Simulation summary

At the r²SCAN+rVV10 level, an O atom (bonded to C, and to Cu of the surface) of intact adsorbed acetic acid on bare Cu2O(111) (coverage 0.81 per nm²) (remark: another termination may be more stable; the surface is metastable, as it has a lower form; includes a rearrangement of the slab) shows a bonded O–C distance of 1.25 Å, an O–Cu bond length to the surface of 1.85 Å and a vertical offset Δz from the highest non-H atom of the pre-adsorption surface of 1.3 Å.

According to LAK on r²SCAN geometries, a Zn atom (bonded to 4 O at 1.89 to 2.04 Å) in amorphous Ga-Zn mixed oxide with a molar Ga-to-Zn ratio of 1:2 (defect-free, melt-quenched sample 6) (remark: such values missed their lab check; a learned potential made the glass) has a zinc-67 quadrupolar coupling C_Q of -20.7 MHz.

At the PBEsol ΔSCF on r²SCAN+rVV10 geometries level, a C atom (bonded to O and Co, and to 3 Ir of the surface) of intact adsorbed Co(CO)3(NO) on (2×2) phase of fcc-site O on Ir(111) at 1/4 ML coverage (adsorbed at an areal density of 0.98/nm²) (remark: not checked against measurements; partly dissociated, with a bond stretched by over 18%; at best metastable, as a reacted form is lower) shows a C 1s CLS with the bare substrate's work function added, vs. gaseous Co(CO)₃(NO) (C site bonded to O and Co) of -2.70 eV.

At the rev-vdW-DF2 with HSE06 band edges level, Cd on In's site in InAlP2 in P-4m2 (with the pure elements as reservoirs) (remark: not checked against measurements) shows an E_form (EF at midgap) of 0.43 eV and a q minimizing the formation energy E_f(q) at EF = Eg/2 above the VBM of -1 e.

At the r²SCAN on HSE06 geometries level, the (Ti(Hf)–Lu(Hf)) defect complex in monoclinic HfO₂ (charge 0, spin 1/2, about C1 symmetry, nucleus: O with 3 Hf at 2.04 to 2.15 Å, 2.74 Å from the atom with the most spin) shows a quadrupolar coupling constant χ of oxygen-17 of 0.90 MHz and a net unpaired spin inside the atomic Voronoi polyhedron of 0.051 electrons.

At the HISS level, the point defect Na(Ca) in CaF₂ in No. 225 (total magnetic moment 1 μB for q = 0 and 0 μB for q = -1) (remark: from an extrapolated curve; such values missed their lab check) shows a Franck–Condon shift dFC in charge state 0, from the geometry of charge state -1 of 2.26 eV and a Huang–Rhys factor on the q = 0 potential energy surface, starting from the q = -1 structure of 46.

At the r²SCAN+rVV10//rev-vdW-DF2 level, HCO adsorbed on the (101̄5) face of ruthenium with an existing adlayer of 1.8 EtCp/nm² (slab cell with a surface area of 1.69 nm²) (remark: the same calculation in rev-vdW-DF2 missed its lab check on clean surfaces) shows a ΔE_form with CH₄, H₂O and H₂ gases as the energy reference of 0.89 eV.

At the r²SCAN level, an O atom (bonded to 2 Ga and 1 Zn; 3.00 Å from the defect) at interstitial H (charge -1; as H on metal; nearest metals Ga at 1.6 Å, Zn at 2.1 Å, Ga at 2.3 Å, Ga at 2.9 Å and Ga at 3.1 Å) in amorphous Ga-Zn mixed oxide with a molar Ga-to-Zn ratio of 2:1 (remark: not checked against measurements; a learned potential made the glass; usually not the lowest form at this charge; includes a lasting rearrangement of the glass; without the cell's charged background, about 0.2 eV higher per unit of positive charge; with the core hole its sign may differ) shows an O 1s binding energy shift without final-state effects, relative to the O average in the defect-free film of -0.12 eV and an O 1s binding energy shift in the initial-state approximation, relative to the same atom without the defect of 0.04 eV.

At the LAK on r²SCAN geometries level, an O atom (bonded to 3 In; 3.39 Å from the defect) at an O vacancy (charge +2; the missing O was bonded to 1 In and 2 Zn; nearest metals Zn at 2.0 Å, Zn at 2.1 Å, In at 2.3 Å, Zn at 3.2 Å and In at 3.6 Å) in amorphous In-Zn oxide (In:Zn = 5:1) (remark: such values missed their lab check; a learned potential made the glass) shows a ¹⁷O C_Q of 4.05 MHz.

At the BEEF-vdW on rev-vdW-DF2 geometries level, an ordered monolayer of the carboxylic acid C13H26O2 (R-COOH → RCOO* + ½ H2, R = dodecyl) on pristine Ta-terminated θ-TaN (0001) surface (remark: not checked against measurements; the uncoated surface has a lower, rebuilt form; a small difference, which magnifies errors; at one density or more, a carboxylate has bent over, and binds through its carbon too) shows a differential reaction energy per molecule from 3.84 to 4.48 molecules/nm² (negative = favorable) of -2.1 eV and a differential reaction energy per molecule from 4.48 to 5.38 molecules/nm² (negative = favorable) of -0.8 eV.

According to HSE, the (Zn(Al)–Ca(Al)) defect complex in sapphire (Al₂O₃) (charge -1, spin 1/2, about C1 symmetry, nucleus: Al with 6 O at 1.82 to 1.97 Å, 1.97 Å from the atom with the most spin) has a ²⁷Al quadrupolar coupling constant of 3.53 MHz, an electric field gradient asymmetry parameter of 0.42, a net unpaired spin inside the atomic Voronoi polyhedron of -0.008 electrons, a PAW-sphere s spin population of the atom of -0.002 electrons, an integrated p spin density inside the atomic PAW sphere of -0.004 electrons and a d-orbital spin population in the atom's PAW sphere of -0.002 electrons.

At the PBEsol + Landauer transport level, the CsCl-type IrAl(110) / one sheet of graphene / CsCl-type IrAl(110) junction (listed from the bottom up, matched at 4:10:4 surface cells, strained by up to 1.4%, each crystal's close-packed rows turned from the last one's by 6° then 6°, taking the sheet's zigzag rows) (remark: the same calculation in r2SCAN missed its lab check on sharp joins of pure metals; an idealized interface) shows an area-normalized resistance of 138 fΩ m², an average electron reflection coefficient of 97.7 % and an area-normalised Landauer conductance, G/A of 0.007073 ×10¹⁵ S/m².